Crystal; System; Method; Remark; Length of the shortest titanium–silicon bond [Å]; Length of the longest titanium–silicon bond [Å]; Ti–Cl(ads) bond length [Å]
bare C54-TiSi2(001); "surface Ti atom (bonded to 8 Si, and to Cl of the adsorbate; 0.1 Å above the adsorbate-free surface's top heavy atom; one of 2 alike) beside reacted SnCl4 (split into Cl2Sn (on Si and Ti) and 2 × Cl (on Ti)), coverage 0.64 per nm²"; r²SCAN+rVV10; "the thin slab distorts; the surface is metastable, as it has a lower form; other products may be lower"; 2.62; 2.86; 2.26